Computed values

ThBaSb2 (space group R-3m) | r²SCAN+rVV10 | density of states effective mass for electrons 0.72 mₑ | effective density of states in the conduction band at room temperature 1.5e+19 cm⁻³ | splitting between the lowest and second-lowest conduction bands 1.61 eV | hole effective mass m_h* 0.42 mₑ | m_dh* 0.70 mₑ | valence-band effective DOS at room temperature 1.5e+19 cm⁻³
Co3TiZr3 (space group C2/m) | r2SCAN | largest spin magnetic moment in an atom-centered sphere 0.94 μB
Y4C2BiSb (space group P-6m2) | r2SCAN | band center ε_6p − E_F of occupied Bi states -2.61 eV | Sb 5s orbital occupancy per atom 1.6 | band center ε_5s − E_F of occupied Sb states -9.27 eV | Sb 5p orbital occupancy per atom 3.6 | band center ε_5p − E_F of occupied Sb states -2.55 eV
Zn9Ag2Ca (space group R-3m) | r2SCAN | Ag 4d orbital occupancy per atom 9.9 | band center ε_4d − E_F of occupied Ag states -4.96 eV | Zn 3d orbital occupancy per atom 10 | band center ε_3d − E_F of occupied Zn states -7.90 eV
La2NaRbBr8 (space group P2/m) | r²SCAN+rVV10 | average Bader volume per Rb atom 28.1 Å³ | average Bader volume per Na atom 10.1 Å³ | average Bader volume per La atom 22.2 Å³ | average Bader volume per Br atom 44.0 Å³
Au2K2Rb2O (space group Immm) | HSE06 | calculated minimum direct band gap 1.89 eV | calculated E_gap with SO coupling 1.63 eV | calculated direct band gap with SOC 1.84 eV
CaCuW2O8 (space group P-1) | r2SCAN | magnitude of the Cu spin magnetic moment with spin-orbit coupling 0.66 μB
Fe2MgLaO6 (space group P1) | r²SCAN+U shifted to the HSE06 gap | calculated onset–gap separation (E_onset − E_gap) 0.04 eV | threshold energy for direct absorption of 10 per micrometer 0.74 eV | direct contribution to the absorption coefficient at 589 nm 17 per μm | ideal PCE at 0.5 μm absorber thickness (direct transitions only) 22.3 %
RbBe4B3O9 (space group Pnma) | HSE06 | calculated VBM–CBM gap 7.0 eV
AuIr4La8 (space group R-3m) | r2SCAN | modulus of rigidity (G) 15.5 GPa | Young's modulus 40.4 GPa | Poisson's ratio 0.30 | density ρ 7.92 g/cc | B 29.6 GPa | A_U 1.0
C22H27Cl2NPb (space group C2) | r²SCAN+rVV10 | effective mass of electrons 3.60 mₑ
SrMo2Ge2C (space group P4/mmm) | r2SCAN | average Bader volume per Sr atom 17.4 Å³ | average Bader volume per Mo atom 15.5 Å³ | average Bader volume per Ge atom 21.5 Å³ | average Bader volume per C atom 12.2 Å³
InAu5Pd2 (space group Pbam) | HSE06 | calculated VBM–CBM gap 0.0 eV
AgRhZr4 (space group P4/mmm) | r2SCAN | d_NN(Zr–Rh) 2.84 angstrom | d_NN(Zr–Ag) 3.02 angstrom
ZrNi8Zn3 (space group P3m1) | r2SCAN | density of states at the Fermi level 0.87 per eV per atom
SnRhCu2 (space group P4/mmm) | r2SCAN | position of the reflectivity dip 510 nm | reflectance at the local minimum of the reflection spectrum 45 %
Zn8Ir4Mg (space group I4/mmm) | r2SCAN | mean Bader charge on magnesium atoms 1.64 e | mean Bader charge on iridium atoms -1.07 e | mean Bader charge on zinc atoms 0.33 e
Al2ZnIr2NiHf3 (space group Amm2) | r2SCAN | mean imaginary part of the interband dielectric function from 800 to 2500 nm 34
Au8Pd6Mg (space group R-3) | r2SCAN | heat of formation -0.1 eV per atom
PtNb2Zr2 (space group I4/mmm) | r2SCAN | average Bader volume per Zr atom 15.2 Å³ | average Bader volume per Nb atom 19.9 Å³ | average Bader volume per Pt atom 25.0 Å³
Ta2AuS4 (space group Imm2) | r2SCAN | calculated VBM–CBM gap 0.0 eV
GaIn2La2 (space group C2/m) | r2SCAN | average Bader volume per La atom 26.4 Å³ | average Bader volume per In atom 33.1 Å³ | average Bader volume per Ga atom 27.1 Å³
FeYF6 (space group R-3) | r²SCAN+U | average on-site plus induced spin moment μ_s per Fe 5 μB
TlCuSO5H (space group P21/m) | r²SCAN+U+rVV10 | width of the fully spin-polarized energy window below the VBM 0.02 eV | spin splitting between the conduction band edges 2.02 eV